Simulation summary

Q: What does r²SCAN+rVV10 give for a W atom (in Cl3HOW; bonded to O and 3 Cl, and to 3 O of the surface) of the adsorbed product of the step O-WCl4* + H2O → O-WCl3(OH)* + HCl (earlier: WCl5 binds at O-H and loses Cl as HCl) on hydroxylated α-Al2O3(0001), with 15.3 bridging OH per nm² (coverage 0.73 per nm²) (remark: the product may have lower forms)?
A: The bond length W-O is 1.91 Å, the shortest bond length W-Cl is 2.39 Å, the longest bond length W-Cl is 2.45 Å, the shortest bond length W-O (to the surface) is 1.89 Å, the longest bond length W-O (to the surface) is 2.26 Å and the height above the adsorbate-free surface's top heavy atom is 1.6 Å.